Simulation summary

compound  space group  theory  result
MoCo4Rh2Ga  P4/mmm  SevenNet-l3i5 (machine-learned potential)  G_VRH 66.38 GPa; Hill-averaged Young's modulus 174.1 GPa; C11 253.2 GPa; C12 97.66 GPa; C13 129.0 GPa; C33 177.3 GPa
Ca2WO5  C2  PBEsol  G_VRH 31.15 GPa; Hill-averaged Young's modulus 83.45 GPa; Voigt-Reuss-Hill Poisson ratio ν_VRH 0.340; speed of sound (longitudinal, polycrystalline) 5.158 km/s; S-wave velocity of the polycrystalline material 2.541 km/s
Sc3PtIn2  P4/mmm, tetragonal  MACE-MPA-0 (machine-learned potential)  G_VRH 29.34 GPa; Hill-averaged Young's modulus 77.38 GPa; C11 104.7 GPa; C12 46.59 GPa; C13 65.57 GPa; C33 77.21 GPa
BeZnGe2As4  I-42m, tetragonal  PET-OMAD-S (machine-learned potential)  G_VRH 40.76 GPa; Hill-averaged Young's modulus 101.6 GPa; C11 105.5 GPa; C12 46.93 GPa; C13 49.22 GPa; C33 100.3 GPa
Na2YCuI5Br  P1, triclinic  PET-OMat-S (machine-learned potential)  G_VRH 4.65 GPa; Hill-averaged Young's modulus 12.26 GPa; Voigt-Reuss-Hill Poisson ratio ν_VRH 0.318; speed of sound (longitudinal, polycrystalline) 2.096 km/s; S-wave velocity of the polycrystalline material 1.084 km/s; θD from elastic constants 107.2 K
SrGe2I6  C2/m, monoclinic  rVV10  G_VRH 7.48 GPa; Hill-averaged Young's modulus 19.58 GPa; Voigt-Reuss-Hill Poisson ratio ν_VRH 0.309
Al5P2As2Sb  I-4m2, tetragonal  PET-OMat-S (machine-learned potential)  G_VRH 38.13 GPa; Hill-averaged Young's modulus 96.36 GPa; C11 126.5 GPa; C12 26.50 GPa; C13 50.55 GPa; C33 103.4 GPa
Hg6S3SeTe2  P3m1, trigonal  PBEsol  G_VRH 14.24 GPa; Hill-averaged Young's modulus 39.00 GPa; C11 69.86 GPa; C12 42.96 GPa; C13 35.65 GPa; C33 80.53 GPa
TaMoAu2  Pmmm  MACE-MPA-0 (machine-learned potential)  G_VRH 65.40 GPa; Hill-averaged Young's modulus 178.3 GPa; Voigt-Reuss-Hill Poisson ratio ν_VRH 0.363; speed of sound (longitudinal, polycrystalline) 4.310 km/s; S-wave velocity of the polycrystalline material 1.997 km/s; θD from elastic constants 260.5 K
Mg5Se4Te  R3m  SevenNet-0 (machine-learned potential)  G_VRH 17.08 GPa; Hill-averaged Young's modulus 45.23 GPa; C11 71.66 GPa; C12 31.30 GPa; C13 26.61 GPa; C33 73.11 GPa
AcLuS3  Cmcm  MACE-MPA-0 (machine-learned potential)  G_VRH 35.36 GPa; Hill-averaged Young's modulus 91.31 GPa; Voigt-Reuss-Hill Poisson ratio ν_VRH 0.291; speed of sound (longitudinal, polycrystalline) 4.228 km/s; S-wave velocity of the polycrystalline material 2.295 km/s; θD from elastic constants 262.0 K
TaMo5Pt2  P-4m2, tetragonal  PET-OMat-S (machine-learned potential)  G_VRH 75.37 GPa; Hill-averaged Young's modulus 204.7 GPa; C11 393.1 GPa; C12 172.4 GPa; C13 159.3 GPa; C33 390.6 GPa
MgAg6Al  P-6m2, hexagonal  MACE-MPA-0 (machine-learned potential)  G_VRH 25.08 GPa; Hill-averaged Young's modulus 67.88 GPa; C11 110.0 GPa; C12 65.66 GPa; C13 51.73 GPa; C33 135.9 GPa
GaBP2  R3m, rhombohedral  PET-OMAD-S+D3(BJ) (machine-learned potential)  G_VRH 65.87 GPa; Hill-averaged Young's modulus 165.5 GPa; C11 195.9 GPa; C12 63.61 GPa; C13 60.68 GPa; C33 265.2 GPa
YAu2AgGa2  P-3m1  MACE-MPA-0 (machine-learned potential)  G_VRH 26.46 GPa; Hill-averaged Young's modulus 71.87 GPa; C11 148.6 GPa; C12 83.16 GPa; C13 57.61 GPa; C33 97.24 GPa
Ti2TaIr  P4_2/mmc, tetragonal  PET-MAD-S 1.6 (machine-learned potential)  G_VRH 64.23 GPa; Hill-averaged Young's modulus 171.1 GPa; C11 251.6 GPa; C12 144.0 GPa; C13 111.1 GPa; C33 293.1 GPa
Sc4AsS3  I4/mmm  PET-OMAD-S (machine-learned potential)  G_VRH 57.66 GPa; Hill-averaged Young's modulus 145.8 GPa; C11 250.7 GPa; C12 28.49 GPa; C13 29.13 GPa; C33 251.4 GPa
Sc6Bi2PS3  C2/m, monoclinic  PET-OMAD-S (machine-learned potential)  G_VRH 46.61 GPa; Hill-averaged Young's modulus 118.3 GPa; Voigt-Reuss-Hill Poisson ratio ν_VRH 0.270; speed of sound (longitudinal, polycrystalline) 5.136 km/s; S-wave velocity of the polycrystalline material 2.885 km/s; θD from elastic constants 351.3 K
ZrTi2N3  R32, rhombohedral  MACE-MPA-0 (machine-learned potential)  G_VRH 154.7 GPa; Hill-averaged Young's modulus 385.1 GPa; C11 489.8 GPa; C12 140.7 GPa; C13 112.8 GPa; C33 553.8 GPa
Sr2Ni2Si5Ge  Amm2, orthorhombic  MACE-MPA-0 (machine-learned potential)  G_VRH 50.38 GPa; Hill-averaged Young's modulus 128.0 GPa; frequency of the highest optical mode at Γ in the computed cell 331.5 cm⁻¹; alloy formation enthalpy from the I4mm parent compounds SrNiSi3 and SrNiGe3 -1.335 meV/atom; Voigt-Reuss-Hill Poisson ratio ν_VRH 0.271; speed of sound (longitudinal, polycrystalline) 5.825 km/s
SnSi8C  R3m, rhombohedral  PET-OMat-S (machine-learned potential)  G_VRH 41.43 GPa; Hill-averaged Young's modulus 106.1 GPa; C11 126.7 GPa; C12 44.56 GPa; C13 53.35 GPa; C33 183.8 GPa
ordered Cd0.8Hg0.2S  R3m, rhombohedral  PET-OMat-S (machine-learned potential)  G_VRH 17.86 GPa; Hill-averaged Young's modulus 48.13 GPa; C11 82.32 GPa; C12 40.49 GPa; C13 35.15 GPa; C33 87.03 GPa
ordered Ge0.5Si0.5S2  I-4, tetragonal  PET-OMat-S (machine-learned potential)  G_VRH 15.77 GPa; Hill-averaged Young's modulus 38.00 GPa; C11 43.27 GPa; C12 -1.53 GPa; C13 19.54 GPa; C33 37.49 GPa
Pb2AlNbO6  Fm-3m, cubic  MACE-MPA-0 (machine-learned potential)  G_VRH 76.65 GPa; Hill-averaged Young's modulus 198.3 GPa; C11 239.2 GPa; C12 120.4 GPa; C44 90.88 GPa; frequency of the highest optical mode at Γ in the computed cell 758.1 cm⁻¹